Calculated properties

| Formula | Case | Theory | Remark | Result |
|---|---|---|---|---|
| dissociation of adsorbed SiH3Cl into SiH2Cl* and H* on Ni-terminated δ-Ni2Si(100) (lattice parameters b < a < c) bearing 5.7 Cl atoms per nm² | 1.05 nm² cell | rev-vdW-DF2 | the barrier may be too high, as the path starts above the reactants' lowest state | transition-state Si–H bond length for the bond being broken 2.50 Å; imaginary frequency of the transition state (magnitude, rigid slab) 271 cm-1; net Bader charge on the adsorbate in the activated complex -0.09 e; ZPE correction to the forward barrier -0.03 eV |
| reaction SiH4* → SiH3* + H* on Si-terminated CoSi2(111) precovered with 1.3 iPr-amd per nm² | 1.49 nm² cell, iPr-amd: N,N'-diisopropylacetamidinate | rev-vdW-DF2 | - | transition-state Si–H bond length for the bond being broken 1.54 Å; imaginary frequency of the transition state (magnitude, rigid slab) 127 cm-1; net Bader charge on the adsorbate in the activated complex -0.04 e; ZPE correction to the forward barrier -0.04 eV |
| the reaction Si3H8* → SiH3SiH2SiH2* + H* on Si-terminated NiSi2(111) precovered with 5.2 CH2CHCH2 per nm² | 1.15 nm² cell | rev-vdW-DF2 | the layer has a lower arrangement that the search missed; the surface itself rearranges; the search may have missed a lower arrangement of the layer; the barrier may be too low, as DFT didn't follow the whole path | transition-state Si–H bond length for the bond being broken 2.39 Å; imaginary frequency of the transition state (magnitude, rigid slab) 633 cm-1; net Bader charge on the adsorbate in the activated complex -0.38 e; ZPE correction to the forward barrier -0.13 eV |
| surface reaction SiH3Cl_ad → SiH2Cl_ad + H_ad on Si-terminated Mo3Si(110) in the presence of 8.9 coadsorbed Cl per nm² | 1.35 nm² cell | rev-vdW-DF2 | the saddle has no imaginary mode on a rigid slab; the layer rearranges into a higher form than its reference, and a lower one may exist; DFT didn't follow the whole path | transition-state Si–H bond length for the bond being broken 1.60 Å; net Bader charge on the adsorbate in the activated complex 0.03 e; ZPE correction to the forward barrier 0.01 eV |
| bond-breaking step that turns adsorbed SiH3N(CH3)2 into adsorbed SiH2N(CH3)2 plus hydrogen adatom on Si/Ti-terminated Ti5Si3(0001) | - | rev-vdW-DF2 | the program warned about an electronic state; it probably has a faster way to split | transition-state Si–H bond length for the bond being broken 2.00 Å; imaginary frequency of the transition state (magnitude, rigid slab) 332 cm-1; net Bader charge on the adsorbate in the activated complex -1.02 e; ZPE correction to the forward barrier -0.08 eV |
| Si3H8* → SiH3SiHSiH3* + H* step on a CoSi(100) slab with Co/Si termination and 1.3 iPr-amd per nm² already adsorbed | 1.56 nm² cell, iPr-amd: N,N'-diisopropylacetamidinate | rev-vdW-DF2 | - | transition-state Si–H bond length for the bond being broken 2.81 Å; imaginary frequency of the transition state (magnitude, rigid slab) 373 cm-1; net Bader charge on the adsorbate in the activated complex -0.32 e; ZPE correction to the forward barrier -0.06 eV |
| surface reaction Si2H6* → SiH3SiH2* + H* on silicon-terminated tetragonal WSi2(112) precovered with 4.8 CH3/nm² | 1.24 nm² cell | rev-vdW-DF2 | - | transition-state Si–H bond length for the bond being broken 1.57 Å; imaginary frequency of the transition state (magnitude, rigid slab) 39 cm-1; net Bader charge on the adsorbate in the activated complex -0.01 e; ZPE correction to the forward barrier -0.01 eV |